Calculated properties

The Te self-interstitial in zinc-blende CdTe (charge 0, atom: Te with 1 Te at 2.75 Å and 2 Cd at 2.77 to 2.87 Å, part of the defect) was studied in PBEsol ΔSCF on r2SCAN geometries (remark: such values missed their lab check, which had only other elements), where its ΔBE(Te 3d) vs. defect-free bulk equals -0.26 eV.